Calculated properties

Calculations on ZrO2 (space group Pca21) with GGA-PBE yield a lowest zone-centre optic mode frequency (negative when imaginary) of 116.4 cm⁻¹, a ⟨ε_∞⟩ of 5.456 and a polarization-averaged long-wavelength refractive index of 2.336. Experiment gives ZrO2 (phase not stated) an electronic permittivity of 4.8 (refractive index squared) and a refractive index of 2.17.

With GGA-PBE, we obtain for cubic WO3 (-1.5% (001) biaxial strain) a lowest zone-centre optic mode frequency (negative when imaginary) of -336.4 cm⁻¹.

With MACE-MPA-0 (machine-learned potential), we obtain for ordered PtCoSi0.5Ge1.5 (space group Pm) a lowest zone-centre optic mode frequency (negative when imaginary) of 64.69 cm⁻¹.

Calculations on alpha-SnSe (space group Pnma) (+3.6% shear strain between [001] and [100]) with LDA yield a lowest zone-centre optic mode frequency (negative when imaginary) of 29.23 cm⁻¹.

Calculations on CuFe (space group P-6m2) with EAM (force field) yield a lowest zone-centre optic mode frequency (negative when imaginary) of 88.07 cm⁻¹.

Calculations on LuAuSn (space group F-43m) with MACE-MPA-0 (machine-learned potential) yield a lowest zone-centre optic mode frequency (negative when imaginary) of 115.8 cm⁻¹.

Calculations on In5BN6 (space group P3m1) with PET-MAD-S 1.6 (machine-learned potential) yield a lowest zone-centre optic mode frequency (negative when imaginary) of -313.0 cm⁻¹.

Calculations on ScGaO3 (space group C2/m) with GGA-PBEsol yield a lowest zone-centre optic mode frequency (negative when imaginary) of 90.04 cm⁻¹.

With GGA-PBE, we obtain for chalcopyrite ZnSiAs2 a lowest zone-centre optic mode frequency (negative when imaginary) of 73.22 cm⁻¹.

Calculations on ordered In0.75Ga0.25Se0.75S0.25 (space group P3m1) (+1.5% (0001) biaxial strain) with r²SCAN+rVV10 yield a lowest zone-centre optic mode frequency (negative when imaginary) of 19.57 cm⁻¹.

Calculations on K2LuCuI6 (space group Fm-3m) with PET-OMat-S (machine-learned potential) yield a lowest zone-centre optic mode frequency (negative when imaginary) of -33.87 cm⁻¹.

With WC, we obtain for Sr2N (space group R-3m) (+2.4% uniaxial strain along [0001], other dimensions held) a lowest zone-centre optic mode frequency (negative when imaginary) of 106.0 cm⁻¹.

With SevenNet-0 (machine-learned potential), we obtain for CuZnO2 (space group P3m1) a lowest zone-centre optic mode frequency (negative when imaginary) of 35.63 cm⁻¹.

With LDA, we obtain for PbTiO3 (space group P4mm) a lowest zone-centre optic mode frequency (negative when imaginary) of 74.10 cm⁻¹, a ⟨ε_∞⟩ of 7.609 and a polarization-averaged long-wavelength refractive index of 2.758. As measured, it has an electronic permittivity of 6.25 and a refractive index of 2.75 (tetragonal, at 589 nm).

With rVV10, we obtain for MoO3-II (ε = +1.6% along [010], all other strain components zero) a lowest zone-centre optic mode frequency (negative when imaginary) of 92.35 cm⁻¹.

With MACE-MPA-0 (machine-learned potential), we obtain for GaBPAs (space group R3m) a lowest zone-centre optic mode frequency (negative when imaginary) of 97.14 cm⁻¹.